Simulation summary

compound  space group  case  functional  result
Sr2Ir2GeSi  P4mm  -  GGA-PBEsol  DOS within ~0.2 eV of E$_{F}$ 0.523 states/eV per atom
Ca$_{2}$AuCu$_{4}$As$_{3}$  P$\bar{4}$m2, tetragonal  -  v2-sregTM  DOS within ~0.2 eV of E$_{F}$ 0.312 states/eV per atom
Nb$_{2}$Mo$_{2}$CN$_{3}$  P3m1, trigonal  at a pressure of 4.5 GPa  GGA-PBEsol  DOS within ~0.2 eV of E$_{F}$ 0.399 states/eV per atom
Ca$_{2}$RuCoSn$_{4}$  Amm2, orthorhombic  +0.5% biaxial strain parallel to (001)  r²SCAN  DOS within ~0.2 eV of E$_{F}$ 0.489 states/eV per atom; strain energy 0.603 meV/atom; average of the two in-plane principal stresses (tension taken as positive) 0.872 GPa
Bi2Te3-type In2Te3  R-3m  -  OFR2  DOS within ~0.2 eV of E$_{F}$ 0.265 states/eV per atom
CuNi$_{5}$Al$_{2}$  I4/mmm, tetragonal  -  GGA-PBEsol  DOS within ~0.2 eV of E$_{F}$ 0.754 states/eV per atom
Cu$_{2}$SnTe$_{3}$  Imm2, orthorhombic  +1% biaxial strain parallel to (010)  GGA-PBEsol  DOS within ~0.2 eV of E$_{F}$ 0.156 states/eV per atom; strain energy 1.666 meV/atom; average of the two in-plane principal stresses (tension taken as positive) 0.939 GPa
La$_{2}$Ir$_{3}$CuGa$_{4}$  P$\bar{4}$m2, tetragonal  -  r²SCAN  DOS within ~0.2 eV of E$_{F}$ 0.676 states/eV per atom